adsorbate-free wurtzite-type ZnO(10-10), surface Zn atom (bonded to H and 3 O; 0.9 Å below the adsorbate-free surface's top heavy atom) beside the adsorbed product of the step SiH3* → SiH2* + H* (earlier: SiH3(NiPr2) dissociates at its bond to NiPr2), 0.75 nm⁻² coverage by r²SCAN on r²SCAN+rVV10 geometries (remark: the product may have lower forms) → Bader charge of Zn (ground state) 1.20 e, Bader charge of Zn (with the core hole, counting its charge) 1.76 e